* tetragonal Ba$_{2}$CuZnO$_{4}$ (P4/mmm, no. 123), Li at the Cu position, 1 in 4: r2SCAN+SOC mean density of states in a window of roughly ±0.4 eV centred on E$_{F}$ 0.067 states/eV per atom
* hexagonal Fe$_{6}$AlGe (P$\bar{6}$m2, no. 187): LDA mean density of states in a window of roughly ±0.4 eV centred on E$_{F}$ 0.860 states/eV per atom, spin polarisation in the vicinity of the Fermi level -27.78 %, largest on-site spin moment 2.201 Bohr magnetons
* Y2ScZr3N6 (C2/m): HSE06 mean density of states in a window of roughly ±0.4 eV centred on E$_{F}$ 0.192 states/eV per atom
* monoclinic Sr$_{2}$CaPt$_{7}$Si$_{2}$ (C2/m, no. 12), Ba at the Sr position, 1 in 6: HSE06 mean density of states in a window of roughly ±0.4 eV centred on E$_{F}$ 0.284 states/eV per atom
* trigonal Mg$_{3}$Y$_{3}$Pt$_{2}$Al (P31m, no. 157): rSCAN mean density of states in a window of roughly ±0.4 eV centred on E$_{F}$ 0.666 states/eV per atom
* orthorhombic Mg$_{5}$Pt$_{6}$Al (Immm, no. 71), Fe at the Pt position (13-fold site), 1 in 12: LDA mean density of states in a window of roughly ±0.4 eV centred on E$_{F}$ 0.347 states/eV per atom, spin polarisation in the vicinity of the Fermi level -30.62 %, total spin magnetic moment of the cell 2.09 Bohr magnetons, largest on-site spin moment 2.340 Bohr magnetons
* tetragonal Zr$_{3}$Sb$_{4}$ (I4/mmm, no. 139), Si at the Sb position (next to 4 Sb and 6 Zr), 12.5% Si: vdW-DF2 mean density of states in a window of roughly ±0.4 eV centred on E$_{F}$ 0.668 states/eV per atom
* hexagonal MoAl$_{5}$ (P6$_{3}$22, no. 182), Sn at the Al position (site 2 of 3), 1 in 30: rev-vdW-DF2 mean density of states in a window of roughly ±0.4 eV centred on E$_{F}$ 0.203 states/eV per atom
* monoclinic Sc$_{4}$AsSbBi$_{2}$ (P2/m, no. 10): LDA mean density of states in a window of roughly ±0.4 eV centred on E$_{F}$ 0.252 states/eV per atom
* cubic YbPt$_{2}$ (Fd$\bar{3}$m, no. 227): r2SCAN+SOC mean density of states in a window of roughly ±0.4 eV centred on E$_{F}$ 3.530 states/eV per atom
* Nb2CuSn (P4/mmm): optPBE-vdW mean density of states in a window of roughly ±0.4 eV centred on E$_{F}$ 0.506 states/eV per atom
* Ti2Te (I4/mmm), Pb substituting for Ti, 1 in 18: PBEsol mean density of states in a window of roughly ±0.4 eV centred on E$_{F}$ 0.939 states/eV per atom
* tetragonal MnAgZn (P4/nmm, no. 129), neutral Mn antisite on the Zn site, 24-atom cell: r2SCAN (remark: doubtful) mean density of states in a window of roughly ±0.4 eV centred on E$_{F}$ 0.508 states/eV per atom, spin polarisation in the vicinity of the Fermi level -8.09 %, total spin magnetic moment of the cell 2.39 Bohr magnetons, largest on-site spin moment 3.894 Bohr magnetons
* Sc3ZrN4 (Cmmm), neutral N vacancy (next to 4 Sc and 2 Zr), 32-atom cell: r2SCAN mean density of states in a window of roughly ±0.4 eV centred on E$_{F}$ 0.198 states/eV per atom
* tetragonal CaAuBi$_{2}$ (P4/nmm, no. 129), neutral interstitial O atom, 32-atom cell: r2SCAN+D3(BJ)-ATM mean density of states in a window of roughly ±0.4 eV centred on E$_{F}$ 0.466 states/eV per atom
* monoclinic Ta$_{6}$W$_{5}$Al (C2/m, no. 12): r2SCAN mean density of states in a window of roughly ±0.4 eV centred on E$_{F}$ 0.655 states/eV per atom